Calculated properties

PET-OMat-S (machine-learned potential) gives CaCuFe₄O₈ in R3m, no. 160 an atomic volume of 11.7 Å^3/atom.